1. C interstitial near the nitrided SiO2/4H-SiC interface on the polar (0001) and (000-1) faces, 5.4 Å into the 4H-SiC from interface 2, the C face, (000-1), of 4H-SiC against nitrided SiO2, bonded to 1 C + 2 Si at charge +2, bonded to 4 Si at charge -2: HISS (remark: one site in one model; shallow levels aren't counted; the defect moves or rebonds away from this site; its depth differs with its charge) lowest-formation-energy charge state with the Fermi level at the valence band edge of 4H-SiC 2 e, defect charge state with the Fermi level at the conduction band edge of 4H-SiC -2 e